DFT results

Crystal; Symmetry; Case; Theory; Result
CaLa; P-3m1; -; r2SCAN-L; "mean density of states in a window of roughly ±0.2 eV centred on E_F 1.562 states/eV per atom; mean Fermi speed 2.319 10⁵ m/s"
tetragonal TbRu2B2; I4/mmm; -1.5% uniaxial strain along [110]; DFT (LDA); "mean density of states in a window of roughly ±0.2 eV centred on E_F 2.023 states/eV per atom; spin polarization P close to the Fermi level -71.56 %; highest spin moment of any atom 5.911 μB"
tetragonal Pd4NiAu; P4/mmm; -; hybrid DFT (HSE06); enthalpy of formation -0.17 eV/atom
trigonal MoGaN2; P3m1; -; DFT (PBEsol); volume 11.5 Å3/atom